{"compound": "bare TiN(100) vs. a-SiO2, σ(OH) = 4.1 nm⁻²", "system": "initial uptake of tricarbonyl(trimethylenemethane)ruthenium after the inhibitor pyrrole (100 Pa; a layer with a one-molecule gap in each cell wherever it stays), partial pressure of the precursor: 10 Pa", "method": "transition-state theory on rev-vdW-DF2//r²SCAN+rVV10 (no better than guessing on published processes)", "remark": "this method missed its lab check on sticking probabilities; first steps on ideal surfaces, not a film's selectivity; one patch of a glass that a learned potential made; the limits are for a further step that takes 1 s or no time; the reference surface relaxed to a lower form; the slab has a lower form; this approach missed its lab check on selectivity; uptake on SiO2 is rough; uptake on TiN(100) is rough", "lower-bound log₁₀ uptake-rate ratio, TiN(100)/SiO2, at 150 °C": -6.3, "lower-bound log₁₀ uptake-rate ratio, TiN(100)/SiO2, at 250 °C": -5.1, "lower-bound log₁₀ uptake-rate ratio, TiN(100)/SiO2, at 350 °C": -4.1, "upper limit of lg(R_TiN(100)/R_SiO2) at T = 150 °C": -0.3, "upper limit of lg(R_TiN(100)/R_SiO2) at T = 250 °C": 2.2, "upper limit of lg(R_TiN(100)/R_SiO2) at T = 350 °C": 4.1}
{"compound": "bare ruthenium(0001)", "system": "reaction Hf(NMe2)4 → C8H23HfN4* + H* (by C-H scission; Hf(NMe2)4 = tetrakis(dimethylamido)hafnium) at a full inhibitor layer of chlorotrimethylsilane (bound by SiMe3Cl → SiC3H8Cl* + ½ H2; 1.9 per nm²), less one molecule per cell,, in-plane cell area 1.57 nm², pressure of the gas 10 Pa", "method": "transition-state theory on optB88-vdW//r²SCAN+rVV10", "remark": "not checked against measurements; the inhibitors move aside, over an unknown barrier; the reference layer relaxed to a lower form; with estimated vibrations", "log10 of the site-normalized net reaction rate in s⁻¹ at 150 °C, with competing channels neglected": 4.1, "log10 of the site-normalized net reaction rate in s⁻¹ at 250 °C, with competing channels neglected": 4.1, "log10 of the site-normalized net reaction rate in s⁻¹ at 350 °C, with competing channels neglected": 4.0}